Computed values

When rhombohedral Ba2Pd6Zn11 in R-3m is calculated with r²SCAN, the density is 8.36 g/cm³, the cohesive energy is 2.81 eV/atom and the states at Fermi level is 0.44 per eV per atom.